Calculated properties

PBEsol + transition-state theory with r2SCAN vibrations run on tantalum trialuminide (space group I4/mmm), stoichiometric compound, Al3Ti-type (D0_22) structure (remark: the same calculation in r2SCAN missed its lab check on diffusion in compounds; a lower path may exist) finished: local Arrhenius slope −kB ∂ln D/∂(1/T) at 300 °C for net-transport, non-tracer D of whole formula units within the basal plane = 4.01 eV, common logarithm of the basal-plane net-transport diffusivity (not the tracer value) of whole formula units in cm²/s at 100 °C = -54.2, common logarithm of the basal-plane net-transport diffusivity (not the tracer value) of whole formula units in cm²/s at 300 °C = -35.3, common logarithm of the basal-plane net-transport diffusivity (not the tracer value) of whole formula units in cm²/s at 400 °C = -30.1
r2SCAN + transition-state theory with r2SCAN vibrations run on diplatinum silicide (space group I4/mmm), off-stoichiometric, +0.2 at.% Si (remark: this method missed its lab check on diffusion in compounds; a lower path may exist) finished: local Arrhenius slope −kB ∂ln D/∂(1/T) at 300 °C for net-transport, non-tracer D of whole formula units within the basal plane = 1.52 eV, common logarithm of the basal-plane net-transport diffusivity (not the tracer value) of whole formula units in cm²/s at 100 °C = -24.0, common logarithm of the basal-plane net-transport diffusivity (not the tracer value) of whole formula units in cm²/s at 300 °C = -16.8, common logarithm of the basal-plane net-transport diffusivity (not the tracer value) of whole formula units in cm²/s at 400 °C = -14.8, D0,⟂c(formula unit), net transport, not tracer = 0.0004 cm²/s, ΔV* of the net-transport diffusivity of whole formula units (not tracer), in the basal plane = 0.68 atomic volumes